Crystal, Space group, Case, Method, E_form [eV per atom]
Cs2LiScCl6, No. 225, -, DFT (r2SCAN), -2.39
Ta3Ni2C3, I4/mmm, -, DFT (r2SCAN), -0.48
Ba2AuO2Cl, No. 166, -, r2SCAN+rVV10, -2.32
AgBiCr4O14, No. 79, -, DFT-PBE, -1.57
Rb2CuMnCl6, No. 5, -, r2SCAN+U+rVV10, -1.65
Li2Pd(CO3)2, No. 2, NSP calculation, DFT (r2SCAN), -1.56
W3O4F10, P1, -, r2SCAN+D4, -2.69
YMnCu, Imma, -, DFT (r2SCAN), -0.13
LiTi2Al, No. 225, -, DFT (r2SCAN), -0.06
CaPtSc2O5, No. 63, -, DFT (r2SCAN), -2.69
KInTe2, No. 140, -, hybrid DFT (HSE06), -0.84
TlPt2Se3, No. 164, -, r2SCAN+rVV10, -0.50
WReSiN3, No. 164, -, DFT (r2SCAN), -0.67
K2PdI5, P4/mcc, -, r2SCAN+rVV10, -0.91
ScZrCoSi2, No. 12, -, DFT (r2SCAN), -0.83
MgRhF7, Imma, -, DFT (r2SCAN), -2.30